Simulation summary

* WNbGeSi3 (Cm): r2SCAN+SOC electronic DOS in a window of about ±0.2 eV centered on the Fermi energy 0.243 states/eV per atom
* fluorite-type PtIn2, strained +4.5% in shear between [110] and [001]: LDA (VWN) electronic DOS in a window of about ±0.2 eV centered on the Fermi energy 0.389 states/eV per atom, average Fermi velocity 10.97 10⁵ m/s
* B2 ruthenium monosilicide: HSE06 electronic DOS in a window of about ±0.2 eV centered on the Fermi energy 0.128 states/eV per atom
* Ti2V3CN4 (P-6m2): r2SCAN electronic DOS in a window of about ±0.2 eV centered on the Fermi energy 0.361 states/eV per atom, spin polarization P close to the Fermi level 44.31 %, GH 175.2 GPa, isotropic Young's modulus in the Voigt–Reuss–Hill (VRH) scheme 440.1 GPa, elastic stiffness constant C11 561.5 GPa, elastic stiffness constant C12 178.0 GPa
* TaNb2C2 (Immm): PBEsol electronic DOS in a window of about ±0.2 eV centered on the Fermi energy 0.360 states/eV per atom, GH 144.8 GPa, isotropic Young's modulus in the Voigt–Reuss–Hill (VRH) scheme 363.8 GPa, intraband plasma frequency ωp (isotropic average) 4.499 eV, directionally averaged resistivity–mean free path product 13.94 10⁻¹⁶ Ω m², polycrystalline Poisson's ratio ν (Hill average) 0.257
* AuPd2Sn2Sb (R-3m): r2SCAN (remark: doubtful) electronic DOS in a window of about ±0.2 eV centered on the Fermi energy 0.411 states/eV per atom
* Ru4SnN2O (P-6m2): OFR2 electronic DOS in a window of about ±0.2 eV centered on the Fermi energy 0.950 states/eV per atom
* CuZn3Te4 (P-43m), +2% biaxial strain in the (110) plane: PBEsol+D3(BJ) (remark: doubtful: the k-mesh, or the interpolation on it, may be too coarse) electronic DOS in a window of about ±0.2 eV centered on the Fermi energy 0.489 states/eV per atom